Q: What does HSE give for MgCd₂Hg₂Se₅(100) surface in I4̄m2 (4.3 Å thick)?
A: The calculated band gap is 2.3 eV.

Task: estimate the r²SCAN result for Hf substituting for Cu in Cu2CdSiS4 in Pmn21 (1 in 8).
Answer: lattice constant a 7.617 Å, lattice constant b 6.511 Å, lattice constant c 6.357 Å, mean distance from the doped site to its 4 nearest neighbours 2.504 Å and change in volume per atom 3.083 %

Q: What does HSE give for BaCrP₂O₇ in P1̄?
A: The calculated widest gap near the Fermi level is 4.354 eV, the calculated gap between filled and empty levels is 4.354 eV and the largest spin moment on one atom is 3.339 μB.

Task: estimate the GGA-PBEsol result for Sc₂InSe in P6₃/mmc (remark: without LO-TO splitting).
Answer: highest zone-center phonon 276 cm-1